Calculated properties

Pt2Cu3Al5 [P4/mmm], +2.4% uniaxial strain along [110]
functional: r²SCAN-L
density of states within about 0.2 eV of the Fermi level: 0.275 states/eV per atom

LuPd3B [Pm-3m]
functional: LDA+U
density of states within about 0.2 eV of the Fermi level: 0.575 states/eV per atom